Computed values

r2SCAN+U run on Sr4V4O11 (Pm) finished: modulus of rigidity (G) = 79 GPa, E-modulus = 200 GPa
r2SCAN run on BeGa2GeN4 (Pmn21) finished: E_f = -0.7 eV atom⁻¹
r2SCAN run on ZnGa2GeN4 (I-4) finished: ρ_calc = 6.08 g cm⁻³, formation energy with respect to competing phases = 18 meV atom⁻¹, energy of cohesion = 4.22 eV atom⁻¹
r2SCAN+rVV10 run on ZnGa4P4S (R3m) finished: E_f = -0.6 eV atom⁻¹
r2SCAN, averaged at 300 K, over all directions run on Mg2CdS3 (Cmc21) finished: ⟨mh*⟩ = 1.89 m_0
r2SCAN run on (116) NiCu2Al6 surface (I4/mmm), spin-unpolarized finished: WF = 4.5 eV
r2SCAN run on TbFe6Ge4 (R-3m) finished: ρ_calc = 8.35 g cm⁻³, formation energy with respect to competing phases = 33 meV atom⁻¹, D(EF) = 0.28 per eV per atom
r2SCAN run on TiGe2O6 (Cmmm) finished: magnetization M = 0.0 μ_B/atom
r2SCAN run on Mg31ZnO32 (P4/mmm) finished: modulus of rigidity (G) = 133 GPa, E-modulus = 315 GPa
HSE06 run on ilmenite-type ZnSnO3 (R-3) finished: E_f = -1.6 eV atom⁻¹
r2SCAN run on (201) Al3Te5 surface (Pnnm) finished: γ_surf = 0.3 J/m²
r2SCAN run on (0001) Tm3O4F surface (R-3m) finished: γ_surf = 0.4 J/m²
r2SCAN+U run on CuAmO2 (P63/mmc) finished: maximum on-site magnetic moment = 5.44 μ_B, μ0M = 0.00 T, energy of the lowest non-ferromagnetic order relative to the ferromagnetic state = -3 meV per magnetic atom
r2SCAN+rVV10 run on Mg(OH)Br (P-3m1), (0001) surface finished: γ_surf = 0.1 J/m²
r2SCAN+rVV10 run on (001) NaGaBiSb3 surface (Pnma) finished: γ_surf = 0.5 J/m²
r2SCAN+U run on Rh3IrW2O12 (Cmm2) finished: modulus of rigidity (G) = 89 GPa, E-modulus = 239 GPa
r2SCAN run on LaGa2N3 (Cmc21) finished: ρ_calc = 6.34 g cm⁻³, formation energy with respect to competing phases = 48 meV atom⁻¹, energy of cohesion = 4.91 eV atom⁻¹
the Boltzmann equation for a metal (r2SCAN, scaled by Ziman's formula, with PBEsol's spin-orbit correction) run on W2RhPt3 (Cm) finished: r2SCAN Ziman electron-phonon resistivity at 77 K, SOC-corrected where applicable = 2.64 μΩ cm
r2SCANh run on BaZrSb2O6 (P-3m1) finished: optical dielectric constant = 3.65, min. optical phonon freq. (Γ point) = 72 cm^-1, highest Γ-point phonon frequency including LO–TO splitting = 881 cm^-1
HSEsol run on CsCN3 (P-1) finished: calculated smallest direct gap = 4.98 eV, calculated band gap including spin-orbit coupling = 4.98 eV, ρ_calc = 3.27 g cm⁻³, formation energy with respect to competing phases = 38 meV atom⁻¹
r2SCAN run on Mg2HgPo3 (Fdd2) finished: modulus of rigidity (G) = 11 GPa, E-modulus = 30 GPa
r2SCAN run on Ti3Nb2Al (P-3m1) (remark: the magnetic order is undecided) finished: maximum on-site magnetic moment = 0.78 μ_B, μ0M = 0.00 T, Fermi-level spin polarization magnitude = 0.00 %, energy of the lowest non-ferromagnetic order relative to the ferromagnetic state = -4 meV per magnetic atom
r2SCAN run on ScRu2Ge2 (Pbcm) finished: modulus of rigidity (G) = 83 GPa, E-modulus = 215 GPa
r2SCAN+rVV10 run on ZrNb2WO4(AsO4)4 (I4) finished: calculated bandgap energy = 3.3 eV